Calculated properties

HSE06 hybrid DFT gives V4GaGe in P4/mmm a formation energy of -0.35 eV/atom.
MACE-MPA-0 (machine-learned potential) predicts that ZrTa2Ge2Si4 in C222, no. 21 has a bulk modulus of 193 GPa.
r2SCAN meta-GGA gives BaSrSbF in P4/nmm a calculated band gap of 1.24 eV.
HISS predicts that ordered Ga0.2In0.8P0.4As0.6 in Imm2, no. 44 has a volume of 25.6 Å³/atom.
PET-OMAD-S+D3(BJ) (machine-learned potential) predicts that BeHg2Zn2Se5 in I-4m2, no. 119 (-1.2% uniaxial strain along [100]) has a lowest optical phonon at the zone centre (negative if imaginary) of 23.31 cm⁻¹.
DFT (PBEsol) predicts that AlNbO4 in I-4m2, no. 119 has a bulk modulus of 185 GPa.
r2SCAN+D3(BJ)-ATM gives ordered ZrS0.5Se0.5Te in P3m1, no. 156 (+0.5% uniaxial strain along [11-20]) a volume of 27.9 Å³/atom.
HSE06 hybrid DFT gives SrCu2 in P6/mmm, no. 191 a volume of 23.1 Å³/atom.
r2SCAN meta-GGA gives BaLaAuTe3 in Cmcm a volume of 34.4 Å³/atom.
HSE06 hybrid DFT predicts that ZrRuCuZn in Pmmm, no. 47 has a density of states within about 0.2 eV of the Fermi level of 0.564 states/eV per atom and a mean Fermi velocity of 4.287 10⁵ m/s.
r2SCAN meta-GGA gives LiC2O2 in C2/m (+2% biaxial strain in the (010) plane, other dimensions held) a calculated band gap of 2.64 eV.
r2SCAN meta-GGA predicts that half-Heusler TiPdGe (+1.5% biaxial strain in the (110) plane) (remark: without LO-TO splitting) has a highest zone-center phonon frequency of 244 cm-1.
MS-PBEl predicts that ordered In0.5Al0.5P0.5As0.5 in R3m, no. 160 has a calculated smallest direct gap of 1.500 eV.
r2SCAN meta-GGA predicts that Ti4NbWAl6 in C2/m, no. 12 has a lowest optical phonon at the zone centre (negative if imaginary) of 65.18 cm⁻¹.
DFT (PBEsol) gives zincite (ZnO) (+2.4% biaxial strain in the (10-10) plane, other dimensions held) an energy relative to the unstrained cell of 12.87 meV/atom and a mean in-plane stress, positive in tension of 6.967 GPa.
r2SCAN meta-GGA predicts that HfGaS in P4/nmm, no. 129 has a lattice constant a of 3.560 Å, a lattice constant c of 8.230 Å, a density of 8.924 g/cm³ and a mean distance to the nearest neighbour of 2.605 Å.
HSE06 hybrid DFT gives Cd3Hg3SeTe5 in Pmm2, no. 25 a calculated band gap of 0.60 eV.
DFT-LDA gives cubic BaNbO3 a lowest optical phonon at the zone centre (negative if imaginary) of 141.3 cm⁻¹.
DFT (PBEsol) gives W5Mo in P-3m1, no. 164 (on the lattice of Ta5Mo) a resistivity from phonons at 300 K (in the basal plane) of 7.905 μΩ cm, a resistivity from phonons at 300 K (along c) of 7.991 μΩ cm, an electron-phonon coupling constant λ of 0.343 and an electrons' mean free path at 300 K of 12.55 nm.
In experiments on SbBiTeSe2 (phase not stated), the band gap is 0.3 eV (single crystal, approximate, bulk gap of topological insulator). r2SCAN+D3(BJ) gives SbBiTeSe2 in Cm, no. 8 a calculated band gap of 0.68 eV.
WC gives Na2YScSe3S in Pm a calculated band gap of 1.49 eV.
r2SCAN meta-GGA predicts that InSn2Te3 in C2/m, no. 12 has a lattice constant a of 7.715 Å, a lattice constant b of 4.453 Å, a lattice constant c of 11.01 Å, a density of 6.453 g/cm³, a mean distance to the nearest neighbour of 3.152 Å and a mean distance from In to its 6 nearest neighbours of 3.153 Å.
AM05 gives Pd5Ni in P4/mmm, no. 123 a net magnetic moment of 0.36 μB/atom.
HSE06 hybrid DFT predicts that L12 Mn3Pt in Pm-3m, no. 221 (+1.2% uniaxial strain along [110]) (remark: doubtful: the cells may differ in a second way, such as a distortion that only some of them made, so their differences needn't come from the stated change; without LO-TO splitting) has a highest zone-center phonon frequency of 260 cm-1.
mBEEF gives ordered ZnSe0.5Te0.5 in I-42d, no. 122 a mean electron effective mass of 0.12 m_e.
GFN1-xTB (tight binding) predicts that ordered Sn0.5Ge2.5C in R3m, no. 160 (+1.5% biaxial strain in the (0001) plane) has a volume of 19.9 Å³/atom.
G0W0+BSE gives Cs2BiOF5 in I4mm, no. 107 a binding energy of the lowest direct exciton of 3.343 eV.
DFT (PBEsol) gives CaMn2As2 in P-3m1, no. 164 (+1% biaxial strain in the (0001) plane) (remark: not the ground state) a calculated band gap of 0.00 eV.
EV93 predicts that CeFeGe3 in I4mm, no. 107 (-1% uniaxial strain along [001]) (remark: doubtful: the average over energy may be far from the value at the Fermi level itself, and can even change the other way) has a density of states within about 0.2 eV of the Fermi level of 1.042 states/eV per atom.
DFT-LDA gives ordered Rb2Se0.5Te0.5 in R-3m, no. 166 a bulk modulus of 18 GPa.
HSE06 hybrid DFT gives PbAl2Si2O8 in P-3, no. 147 a lowest optical phonon at the zone centre (negative if imaginary) of 57.49 cm⁻¹.
MACE-MPA-0 (machine-learned potential) predicts that NbMoCu6 in P4/mmm, no. 123 has a lowest optical phonon at the zone centre (negative if imaginary) of -55.03 cm⁻¹.